Calculated properties

Compound & Space group & Case & Theory & Remark & Result \\
\hline
4H-SiC & P6_3mc, No. 186 & C_{Si}-Ti_{Si} complex, 4H polytype, charge -1, spin 1/2, on the quasi-cubic site of Si and the quasi-cubic site of Si, about C1 symmetry, nucleus: Si with 4 C at 1.83 to 1.90 Å, 3.15 Å from the atom with the most spin & HSE06 & - & net spin on the atom (in its Voronoi cell) 0.009 electrons; net s spin on the atom (in its PAW sphere) 0.003 electrons; net p spin on the atom (in its PAW sphere) 0.003 electrons \\
amorphous In-Ga-Zn-O (In:Ga:Zn = 1:3:6) & - & Zn atom (bonded to 4 O at 1.96 to 2.02 Å), defect-free quenched configuration #8 & r2SCAN with semicore states & such values missed their lab check; a learned potential made the glass & quadrupole coupling C_Q of ⁶⁷Zn 34.7 MHz \\
Al–CH3CH(CH2)CH3 bond scission in Al(CH3CH(CH2)CH3)(Me-amd)* yielding Al(Me-amd)* + CH3CH(CH2)CH3* on RuAl(110) with Al/Ru termination & - & Me-amd: N,N'-dimethylacetamidinate & harmonic transition-state theory on RPBE//rev-vdW-DF2 & - & log10 of the forward rate constant in s⁻¹ (200 °C) 13.0; log10 of the forward rate constant in s⁻¹ (300 °C) 13.1; log10 of the forward rate constant in s⁻¹ (400 °C) 13.1; log10 of the backward rate constant in s⁻¹ (300 °C, per site at unit coverages) 7.7 \\
gas-phase dissociation Co(CO)(NO)(thf) → Co(CO)(thf) + NO & - & thf: tetrahydrofuran & B2GP-PLYP-D3(BJ)//ωB97X-D3(BJ) & not checked against measurements; spin-contaminated; an electronic state is unsure & bond dissociation energy at 0 K 1.53 eV \\
the reaction cyclo[CCHCHCHCH]* → cyclo[CCCHCHCH]* + H* on Al-terminated Ni2Al3(10-11) & - & - & optB88-vdW//rev-vdW-DF2 & not checked against measurements & reaction energy (each species adsorbed separately) -0.41 eV \\
silicon-rich hydrogenated amorphous silicon nitride (SiN:H) with 13% H (modelled as Si52N56H16) & - & reaction Si-N + HBr → Si-Br + H-N of one molecule with one Si-N bond, at one 1.78 Å bond picked for a low transition state, with the attacked Si bonded to 3 N and 1 Si, and the leaving N to 3 Si at angles of 103° and 113° to the bond, with the molecule beside it, before it reacts & r2SCAN+rVV10 & the glass is a bond-switching model & distance from the attacked Si to the leaving N 1.79 Å; distance from the attacked Si to the molecule's Br 3.66 Å; distance from the molecule's Br to the transferred H 1.46 Å; distance from the leaving N to the transferred H 2.02 Å \\
V_O near the orthorhombic HfO2(100)/amorphous Al2O3 interface & - & 0.1 Å into orthorhombic HfO2 from interface 2, site bonded to 1 Al + 2 Hf & TASK & one site in one model; the same calculation in HSE06 missed its lab check & transition level above valence band of orthorhombic HfO2 (+2/0) 3.77 eV \\
conversion of NH3* and O* to NH2* and OH* on the Si-terminated (210) facet of HfSi (unit cell with b < c < a) & - & - & harmonic transition-state theory on optB88-vdW//rev-vdW-DF2 & the same calculation in rev-vdW-DF2 missed its lab check on barriers & log10 of the forward rate constant in s⁻¹ (200 °C, per site at unit coverages) -1.1; log10 of the forward rate constant in s⁻¹ (300 °C, per site at unit coverages) 1.2; log10 of the forward rate constant in s⁻¹ (400 °C, per site at unit coverages) 2.8; log10 of the backward rate constant in s⁻¹ (300 °C, per site at unit coverages) 8.8 \\
monoclinic HfO2 & P21/c & Sc on Hf's site next to Zr on Hf's site, charge +1, spin 1, about C1 symmetry, nucleus: Sc with 7 O at 2.11 to 2.21 Å, part of the defect, 2.16 Å from the atom with the most spin & r2SCAN on HSE06 geometries & transition-metal guests' couplings missed their lab check & isotropic ⁴⁵Sc hyperfine coupling a -13.6 MHz; axial ⁴⁵Sc hyperfine coupling b (A∥ = a + 2b) 0.42 MHz \\
tetragonal Pt2Si & I4/mmm, No. 139 & self-supporting film (orientation (101), thickness 1.32 nm), atomic layers: 12, termination: Pt on Si (both faces), unrelaxed first interlayer spacing: 0.82 Å, temperature: 300 K, current direction: [010] & PBEsol + non-self-consistent spin-orbit coupling on rescaled r2SCAN geometries & not checked against measurements & ballistic conductance per width (Fermi level shifted by -0.2 eV) 6.10 G₀/nm; ballistic conductance per width (Fermi level shifted by -0.1 eV) 5.82 G₀/nm; ballistic conductance per width (Fermi level shifted by +0.1 eV) 7.49 G₀/nm; ballistic conductance per width (Fermi level shifted by +0.2 eV) 7.17 G₀/nm \\
amorphous In-Ga-Zn-O (In:Ga:Zn = 4:1:1) & - & O atom (bonded to 4 In; to 3 In without the defect; 3.79 Å from the defect) at interstitial H (charge +1; as a hydroxyl; nearest metals Zn at 2.3 Å, Ga at 2.5 Å, In at 2.6 Å, In at 3.4 Å and In at 3.4 Å) & r2SCAN & not checked against measurements; a learned potential made the glass; includes a lasting rearrangement of the glass; without the cell's charged background, about 0.2 eV higher per unit of positive charge; with the core hole its sign may differ & initial-state O 1s binding-energy shift (relative to its element's mean in the defect-free film) 0.35 eV; initial-state O 1s binding-energy shift (relative to the same atom without the defect) 0.43 eV \\
gaseous ZnH(NHtBu) & - & name: (tert-butylamido)hydridozinc & binary-encounter-Bethe (BEB) theory on G0W0 levels//ωB97X-D3(BJ) & not checked against measurements & total electron-impact ionization cross section at 10 eV 0.282 Å²; total electron-impact ionization cross section at 12 eV 0.737 Å²; total electron-impact ionization cross section at 15 eV 2.50 Å²; total electron-impact ionization cross section at 20 eV 6.23 Å²; total electron-impact ionization cross section at 30 eV 11.6 Å²; total electron-impact ionization cross section at 50 eV 16.2 Å² \\
alpha-quartz SiO2 & P3_221, No. 154 & S_{O}-O_{i} complex, spin-1/2 center with charge -1 and roughly C1 symmetry & r2SCAN on HSE06 geometries & this charge is never the stable one & net spin on all the O atoms 0.28 electrons; net spin on all the S atoms 0.73 electrons; net spin on all the Si atoms -0.01 electrons \\
O2–TiSi2(131) adsorption system (Strukturbericht C54 substrate, Si/Ti termination, Miller indices in the a < b < c setting) & - & - & detailed balance with unit sticking on rev-vdW-DF2 & this method missed its lab check on binding energies; some starts fell apart, so it may be short-lived & log10 of the desorption rate constant in s⁻¹ (200 °C) -16.8; log10 of the desorption rate constant in s⁻¹ (300 °C) -11.0; log10 of the desorption rate constant in s⁻¹ (400 °C) -7.0 \\
amorphous In-Ga-Zn oxide (In:Ga:Zn = 10:1:1) & - & In atom (bonded to 5 O at 2.09 to 2.21 Å), defect-free, quenched sample 7 & LAK on r2SCAN geometries & such values missed their lab check, which had only other elements; a learned potential made the glass; the sign means little, as η is near 1 & quadrupole coupling C_Q of ¹¹⁵In 79 MHz \\
gas-phase dissociative ionization e⁻ + Co(C2Me2)(CO)2(NO) → Co(CO)2(NO) + MeC≡CMe⁺ + 2 e⁻ & - & C2Me2: 2-butyne & r2SCAN-D4//ωB97X-D3(BJ) & not checked against measurements & thermochemical threshold energy at 0 K 10.25 eV \\